At the PBEsol level, TaZrCN (R3m) (on the lattice of TaNbCN) shows a density of states within about 0.2 eV of the Fermi level of 0.281 states/eV per atom and a mean Fermi velocity of 8.032 10⁵ m/s.
At the SevenNet-0 (machine-learned potential) level, F1 Pb2 Sb1 (P4/mmm) shows a volume of 28 Å³/atom.